First-principles data

r2SCAN+rVV10 predicts that a free-standing ZrO2 slab (parent phase: polar orthorhombic Pca21, orientation: (001), cation layers: 6) (c as the polar axis, uptake of 3 H2O per surface plus transfer of 1 H⁺ from the positive to the negative surface, cell area 27 Å²) (remark: not checked against measurements) has a mean bond length in cation layer 1 (counted from the polarization's positive face) of 2.146 Å, a mean bond length in cation layer 2 (counted from the polarization's positive face) of 2.150 Å, a mean bond length in cation layer 3 (counted from the polarization's positive face) of 2.149 Å, a mean bond length in cation layer 4 (counted from the polarization's positive face) of 2.149 Å, a mean bond length in cation layer 5 (counted from the polarization's positive face) of 2.150 Å and a mean bond length in cation layer 6 (counted from the polarization's positive face) of 2.145 Å. r2SCAN+rVV10 gives a free-standing (110) film of 2 cation layers cut from tetragonal (P42/nmc) Hf0.5Zr0.5O2 (indexed on a 3.6 × 3.6 × 5.2 Å cell, Hf and Zr in alternate planes, with 2 × (O replaced by 2 F) on each face per 26 Å² cell) (remark: not checked against measurements; the film left that phase as it relaxed, and what it became depends on the search) a mean bond length in cation layer 1 (counted from the surface, mean of both faces) of 2.086 Å. r2SCAN+rVV10 gives a substrate-free brookite-type TiO2 film ((210) orientation, 5 cation layers) (9.2 x 5.4 x 5.1 Å reference cell for hkl, uncovered surfaces) (remark: not checked against measurements) a mean bond length in cation layer 1 (counted from the surface, mean of both faces) of 1.913 Å, a mean bond length in cation layer 2 (counted from the surface, mean of both faces) of 1.941 Å and a mean bond length in cation layer 3 (counted from the surface, mean of both faces) of 1.943 Å. r2SCAN+rVV10 gives a free-standing (111) film of 5 cation layers cut from cubic (Fm-3m) HfO2 (at +3% biaxial strain, bare, held to its symmetry) (remark: not checked against measurements; keeps its phase only while its symmetry is held) a mean bond length in cation layer 1 (counted from the surface, mean of both faces) of 2.202 Å, a mean bond length in cation layer 2 (counted from the surface, mean of both faces) of 2.192 Å and a mean bond length in cation layer 3 (counted from the surface, mean of both faces) of 2.201 Å. r2SCAN+rVV10 gives a free-standing (100) film of 12 cation layers cut from rock salt (Fm-3m) ZnO (bare) (remark: not checked against measurements) a mean bond length in cation layer 1 (counted from the surface, mean of both faces) of 2.125 Å, a mean bond length in cation layer 2 (counted from the surface, mean of both faces) of 2.132 Å, a mean bond length in cation layer 3 (counted from the surface, mean of both faces) of 2.129 Å, a mean bond length in cation layer 4 (counted from the surface, mean of both faces) of 2.130 Å, a mean bond length in cation layer 5 (counted from the surface, mean of both faces) of 2.130 Å and a mean bond length in cation layer 6 (counted from the surface, mean of both faces) of 2.130 Å.